PBEsol run on ordered GeS₀.₄Se₀.₄Te₀.₂ (space group Cm) finished: incompressibility = 45 GPa
EAM (force field) run on Pd₃CuAu₄ (space group Cmmm) finished: incompressibility = 170 GPa
PET-MAD-S 1.6 (machine-learned potential) run on MgRh₄Se₈ (space group F4̄3m) finished: incompressibility = 48 GPa
PBEsol run on Ca₂MgMoO₆ (space group Fm3̄m) finished: incompressibility = 149 GPa
MACE-MPA-0 (machine-learned potential) run on LaPd₄In₂ (space group I4/mmm) finished: incompressibility = 96 GPa
MACE-MPA-0 (machine-learned potential) run on Ag₄CuIn (space group P4/mmm) finished: incompressibility = 73 GPa
r²SCAN run on AgGaTe2 (space group I-42d) finished: incompressibility = 47 GPa [observed: bulk modulus = 35.7 GPa (chalcopyrite)]
rVV10 run on TeAsCl (space group P6₃mc) finished: incompressibility = 34 GPa
PET-MAD-S 1.6+D3(BJ) (machine-learned potential) run on LiCaGaF₆ (space group P312) finished: incompressibility = 73 GPa
PBEsol run on Ca₂O₂Cl₃ (space group C2/m) finished: incompressibility = 18 GPa
PBEsol run on Ti4AuInC2 (space group P-6m2) finished: incompressibility = 155 GPa
PBEsol run on ordered Cs₀.₅Rb₀.₅BrF (space group I4mm) finished: incompressibility = 20 GPa
HSE06 run on MgTe (space group Cmc2₁) finished: incompressibility = 37 GPa
PBEsol run on TaNb₂Al (space group P4/mmm) finished: incompressibility = 175 GPa
r²SCAN run on Pu₂TaRh₉ (space group P3̄m1) finished: incompressibility = 238 GPa
MACE-MPA-0+D3(BJ) (machine-learned potential) run on ordered WS₁.₅Se₀.₅ (space group P2/m) finished: incompressibility = 65 GPa
SevenNet-0 (machine-learned potential) run on Sn5PbO8 (space group P2/m) (remark: doubtful: it relaxed to a cell whose proportions differ from the given one's by over 8%) finished: incompressibility = 49 GPa
PBEsol run on Al₂NP (space group Pmc2₁) finished: incompressibility = 128 GPa
HSE06 run on MgSc2Se4 (space group P-42m) finished: incompressibility = 28 GPa
PBEsol run on ordered Al₀.₅Ga₀.₅O (space group Imm2) (remark: doubtful: it relaxed to a cell whose proportions differ from the given one's by over 8%) finished: incompressibility = 106 GPa
PBEsol run on Fe₃Co₄ (space group I4/mmm) finished: incompressibility = 224 GPa
MACE-MPA-0 (machine-learned potential) run on Sc2GeO5 (space group C2/c) finished: incompressibility = 137 GPa
PBEsol run on Nb2Sn3 (space group Cmce) finished: incompressibility = 124 GPa
PET-MAD-S 1.6 (machine-learned potential) run on CdPbP2 (space group I-42d) finished: incompressibility = 56 GPa
PET-OMAD-S (machine-learned potential) run on A15 Ta₃Pt finished: incompressibility = 225 GPa
HSE06 run on Ba₂SrCaP₂O (space group Immm) finished: incompressibility = 52 GPa
r²SCAN run on Cs₂ZnSnTeSe₃ (space group Cm) finished: incompressibility = 20 GPa
LDA run on BaCa₃Sb₂O (space group I4mm) finished: incompressibility = 46 GPa
PET-OMat-S (machine-learned potential) run on RePt₃Fe₄ (space group Fmm2) (remark: not the ground state) finished: incompressibility = 275 GPa
HSE06 run on Mg₃Rh₃In (space group R3̄m) finished: incompressibility = 113 GPa
PET-OMat-S (machine-learned potential) run on ZnPb₂SnSe₂S₂ (space group P2₁/m) finished: incompressibility = 21 GPa
PET-OMat-S (machine-learned potential) run on RuCo₂GeSi₂ (space group P4mm) finished: incompressibility = 176 GPa